Within DFT (PBE), InGaAl6B4As12 (No. 1) is found to have a density ρ of 4.335 g/cm³, a ⟨dNN⟩ of 2.260 Å, a length of lattice vector a of 6.743 Å, a unit-cell parameter b of 7.698 Å, a cell parameter along the c axis of 10.24 Å and a mean nearest-neighbour (NN) distance of gallium for a coordination number of 4 of 2.456 Å.

Within DFT (PBEsol), Cd2HgSe3 (No. 156) is found to have a density ρ of 6.459 g/cm³, a ⟨dNN⟩ of 2.640 Å, a length of lattice vector a of 4.315 Å, a cell parameter along the c axis of 21.12 Å and a mean nearest-neighbour (NN) distance of selenium for a coordination number of 4 of 2.642 Å.

Ba4Mg2In2Si3Ge (No. 42) was studied in DFT (PBEsol), where its density ρ equals 4.575 g/cm³, its ⟨dNN⟩ equals 2.942 Å, its length of lattice vector a equals 9.142 Å, its unit-cell parameter b equals 9.878 Å, its cell parameter along the c axis equals 15.83 Å and its mean nearest-neighbour (NN) distance of germanium for a coordination number of 3 equals 2.688 Å.

Cd3TeS2 (No. 36) was studied in DFT (PBEsol), where its density ρ equals 5.304 g/cm³, its ⟨dNN⟩ equals 2.578 Å, its length of lattice vector a equals 12.84 Å, its unit-cell parameter b equals 7.394 Å, its cell parameter along the c axis equals 6.976 Å and its mean nearest-neighbour (NN) distance of sulfur for a coordination number of 4 equals 2.535 Å.

Hf3ZrS4Te4 (No. 8) was studied in PBE+D3(BJ), where its density ρ equals 6.848 g/cm³, its ⟨dNN⟩ equals 2.647 Å, its length of lattice vector a equals 26.22 Å, its unit-cell parameter b equals 3.720 Å, its cell parameter along the c axis equals 6.475 Å and its β (conventional cell) equals 103.6 degrees.

ScAl3Ga4O12 (No. 146) was studied in DFT (PBEsol), where its density ρ equals 5.210 g/cm³, its ⟨dNN⟩ equals 1.903 Å, its length of lattice vector a equals 4.964 Å, its cell parameter along the c axis equals 26.74 Å, its mean nearest-neighbour (NN) distance of aluminum for a coordination number of 6 equals 1.936 Å and its mean nearest-neighbour (NN) distance of scandium for a coordination number of 6 equals 2.078 Å.

HfTa2Nb3N6 (Cm) was studied in DFT (PBE), where its density ρ equals 11.35 g/cm³, its ⟨dNN⟩ equals 2.192 Å, its length of lattice vector a equals 16.33 Å, its unit-cell parameter b equals 3.125 Å, its cell parameter along the c axis equals 5.470 Å and its β (conventional cell) equals 108.8 degrees.

Within DFT (PBEsol), Hf2TiSnO8 (No. 8) is found to have a density ρ of 6.828 g/cm³, a ⟨dNN⟩ of 1.997 Å, a length of lattice vector a of 11.05 Å, a unit-cell parameter b of 3.920 Å, a cell parameter along the c axis of 7.814 Å and a β (conventional cell) of 110.6 degrees.

Ba4Ti3SnO12 (No. 160) was studied in DFT (PBE), where its density ρ equals 6.042 g/cm³, its ⟨dNN⟩ equals 2.106 Å, its length of lattice vector a equals 11.59 Å, its cell parameter along the c axis equals 7.119 Å, its mean nearest-neighbour (NN) distance of titanium for a coordination number of 3 equals 1.895 Å and its mean nearest-neighbour (NN) distance of tin for a coordination number of 3 equals 2.102 Å.

Ba3SrBiSb (No. 44) was studied in DFT (PBEsol), where its density ρ equals 5.536 g/cm³, its ⟨dNN⟩ equals 3.520 Å, its length of lattice vector a equals 5.146 Å, its unit-cell parameter b equals 5.216 Å, its cell parameter along the c axis equals 18.55 Å and its mean nearest-neighbour (NN) distance of barium for a coordination number of 5 equals 3.675 Å.

Al2InGa9N12 (No. 157) was studied in DFT (PBEsol), where its density ρ equals 5.803 g/cm³, its ⟨dNN⟩ equals 1.935 Å, its length of lattice vector a equals 5.539 Å, its cell parameter along the c axis equals 10.39 Å, its mean nearest-neighbour (NN) distance of indium for a coordination number of 4 equals 2.125 Å and its mean nearest-neighbour (NN) distance of aluminum for a coordination number of 4 equals 1.888 Å.

W2TaMoGe2Si6 (No. 107) was studied in DFT (PBEsol), where its density ρ equals 9.486 g/cm³, its ⟨dNN⟩ equals 2.620 Å, its length of lattice vector a equals 4.577 Å, its cell parameter along the c axis equals 16.01 Å, its mean nearest-neighbour (NN) distance of molybdenum for a coordination number of 10 equals 2.665 Å and its mean nearest-neighbour (NN) distance of tantalum for a coordination number of 10 equals 2.665 Å.

Sc2AsP (P4/mmm) was studied in DFT (r2SCAN), where its density ρ equals 4.119 g/cm³, its ⟨dNN⟩ equals 2.702 Å, its mean nearest-neighbour (NN) distance of arsenic for a coordination number of 6 equals 2.702 Å and its mean nearest-neighbour (NN) distance of phosphorus for a coordination number of 6 equals 2.702 Å.

Within DFT (PBEsol), Hf2VC3 (Immm) is found to have a density ρ of 10.99 g/cm³, a ⟨dNN⟩ of 2.201 Å, a length of lattice vector a of 3.160 Å, a unit-cell parameter b of 4.489 Å, a cell parameter along the c axis of 9.459 Å and a mean nearest-neighbour (NN) distance of hafnium for a coordination number of 6 of 2.258 Å.

Within DFT (PBE), ordered PbTe0.75Se0.25 (No. 221) is found to have a density ρ of 7.835 g/cm³, a ⟨dNN⟩ of 3.246 Å, a length of lattice vector a of 6.491 Å, a mean nearest-neighbour (NN) distance of tellurium for a coordination number of 6 of 3.246 Å and a mean nearest-neighbour (NN) distance of selenium for a coordination number of 6 of 3.246 Å.

YGa3O6 (R3) was studied in DFT (PBEsol), where its density ρ equals 6.127 g/cm³, its ⟨dNN⟩ equals 1.966 Å, its length of lattice vector a equals 5.195 Å, its cell parameter along the c axis equals 13.71 Å, its mean nearest-neighbour (NN) distance of yttrium for a coordination number of 6 equals 2.273 Å and its mean nearest-neighbour (NN) distance of gallium for a coordination number of 6 equals 2.017 Å.

Within PBE+D3(BJ), TiBr3Cl (No. 3) is found to have a density ρ of 3.788 g/cm³, a ⟨dNN⟩ of 2.387 Å, a length of lattice vector a of 6.097 Å, a unit-cell parameter b of 7.635 Å, a cell parameter along the c axis of 6.306 Å and a β (conventional cell) of 105.3 degrees.

Within rVV10, Ge4STeSe2 (Pm) is found to have a density ρ of 4.896 g/cm³, a ⟨dNN⟩ of 2.584 Å, a length of lattice vector a of 4.581 Å, a unit-cell parameter b of 3.974 Å, a cell parameter along the c axis of 11.33 Å and a β (conventional cell) of 90.59 degrees.

Within DFT (r2SCAN), ordered Sn0.25Si0.5Ge0.25 (No. 156) is found to have a density ρ of 4.244 g/cm³, a ⟨dNN⟩ of 2.469 Å, a length of lattice vector a of 4.080 Å, a cell parameter along the c axis of 13.44 Å, a mean nearest-neighbour (NN) distance of germanium for a coordination number of 4 of 2.459 Å and a mean nearest-neighbour (NN) distance of silicon for a coordination number of 4 of 2.507 Å.

Within DFT (r2SCAN), Si6Ge2CSn3 (No. 8) is found to have a density ρ of 4.331 g/cm³, a ⟨dNN⟩ of 2.321 Å, a length of lattice vector a of 14.81 Å, a unit-cell parameter b of 3.863 Å, a cell parameter along the c axis of 9.518 Å and a β (conventional cell) of 106.3 degrees.

Within DFT (r2SCAN), Ta2WMo3C3N3 (No. 157) is found to have a density ρ of 12.18 g/cm³, a ⟨dNN⟩ of 2.172 Å, a length of lattice vector a of 5.083 Å, a cell parameter along the c axis of 5.553 Å and a mean nearest-neighbour (NN) distance of molybdenum for a coordination number of 6 of 2.175 Å.

Within DFT (PBEsol), ScGaO3 (R3c) is found to have a density ρ of 5.103 g/cm³, a ⟨dNN⟩ of 1.960 Å, a length of lattice vector a of 5.166 Å, a cell parameter along the c axis of 13.74 Å and a mean nearest-neighbour (NN) distance of gallium for a coordination number of 6 of 2.021 Å.

ordered Hf0.25Zr0.75N (No. 221) was studied in DFT (r2SCAN), where its density ρ equals 8.850 g/cm³, its ⟨dNN⟩ equals 2.284 Å, its length of lattice vector a equals 4.569 Å, its mean nearest-neighbour (NN) distance of zirconium for a coordination number of 6 equals 2.284 Å and its mean nearest-neighbour (NN) distance of hafnium for a coordination number of 6 equals 2.284 Å.

Within DFT (PBE), ZnAl2O4 spinel (Fd-3m) is found to have a density ρ of 4.454 g/cm³, a ⟨dNN⟩ of 1.939 Å, a length of lattice vector a of 8.177 Å and a mean nearest-neighbour (NN) distance of zinc for a coordination number of 4 of 1.975 Å. As measured, it has a density of 4.58 g/cm³ (spinel) and a = 8.086 Å (spinel, X-ray diffraction).

Within DFT (PBEsol), ScAlTaNbO8 (No. 8) is found to have a density ρ of 5.154 g/cm³, a ⟨dNN⟩ of 1.902 Å, a length of lattice vector a of 12.52 Å, a unit-cell parameter b of 3.844 Å, a cell parameter along the c axis of 6.638 Å and a β (conventional cell) of 107.2 degrees.

BaSr2Ca3Hg4 (No. 6) was studied in DFT (PBEsol), where its density ρ equals 6.178 g/cm³, its ⟨dNN⟩ equals 3.263 Å, its length of lattice vector a equals 8.644 Å, its unit-cell parameter b equals 4.395 Å, its cell parameter along the c axis equals 8.740 Å and its β (conventional cell) equals 90.25 degrees.

In2Ga3AlSb3As3 (No. 8) was studied in DFT (r2SCAN), where its density ρ equals 5.298 g/cm³, its ⟨dNN⟩ equals 2.548 Å, its length of lattice vector a equals 22.14 Å, its unit-cell parameter b equals 4.248 Å, its cell parameter along the c axis equals 7.038 Å and its β (conventional cell) equals 90.19 degrees.

Within DFT (PBE), CdZnO2 (Pm) is found to have a density ρ of 7.261 g/cm³, a ⟨dNN⟩ of 2.196 Å, a length of lattice vector a of 5.668 Å, a unit-cell parameter b of 3.196 Å, a cell parameter along the c axis of 7.944 Å and a β (conventional cell) of 90.54 degrees.

Within DFT (r2SCAN), ZnHg8S3Te6 (No. 157) is found to have a density ρ of 7.411 g/cm³, a ⟨dNN⟩ of 2.651 Å, a length of lattice vector a of 7.737 Å, a cell parameter along the c axis of 10.94 Å, a mean nearest-neighbour (NN) distance of mercury for a coordination number of 4 of 2.752 Å and a mean nearest-neighbour (NN) distance of zinc for a coordination number of 4 of 2.642 Å.

LiCuZr4Sb6 (No. 121) was studied in DFT (PBEsol), where its density ρ equals 7.413 g/cm³, its ⟨dNN⟩ equals 2.861 Å, its length of lattice vector a equals 5.531 Å, its cell parameter along the c axis equals 17.07 Å, its mean nearest-neighbour (NN) distance of copper for a coordination number of 8 equals 2.853 Å and its mean nearest-neighbour (NN) distance of lithium for a coordination number of 8 equals 2.909 Å.

Within PBE+D3(BJ), ordered MgI0.75Br1.25 (No. 8) is found to have a density ρ of 4.142 g/cm³, a ⟨dNN⟩ of 2.734 Å, a length of lattice vector a of 13.56 Å, a unit-cell parameter b of 7.884 Å, a cell parameter along the c axis of 6.585 Å and a β (conventional cell) of 92.37 degrees.

Within DFT (PBE), ordered PbTe0.5Se0.5 (No. 123) is found to have a density ρ of 7.845 g/cm³, a ⟨dNN⟩ of 3.202 Å, a mean nearest-neighbour (NN) distance of tellurium for a coordination number of 6 of 3.203 Å and a mean nearest-neighbour (NN) distance of selenium for a coordination number of 6 of 3.203 Å.